Simulation summary

Calculations on an H atom (of a hydroxyl; nearest O at 0.967 and 2.60 Å; its O has Ga at 1.86 Å (which has 4 O), In at 2.20 Å (5 O)) at interstitial H (charge -1; as a hydroxyl; nearest metals Ga at 2.5 Å, In at 2.7 Å, Zn at 3.0 Å, In at 3.4 Å and In at 3.5 Å) in amorphous InGaZnO4 generated with a cooling rate of 270 K/ps with HSE06 on r2SCAN geometries (remark: such values missed their lab check, which had only other elements; a learned potential made the glass; it may ionize in a larger cell; metals trap two of the electrons, and in HSE06 such forms are almost never as stable as charge +1) yield a C_Q(²H) of 0.298 MHz and a ηQ of 0.07.